DFT results

compound & symmetry & functional & result \\
\hline
ScTi2O5 & Cc & r2SCAN+U & energy of formation -3.4 eV per atom \\
Cs8Hf2Zr2Ti11GeO35Te & P1 & G₀W₀@r2SCAN (with r2SCAN's spin-orbit coupling added) & calculated least direct gap by G0W0 with spin-orbit coupling 4.46 eV; calculated excess of the least direct gap over the band gap by G0W0 with spin-orbit coupling 0.02 eV \\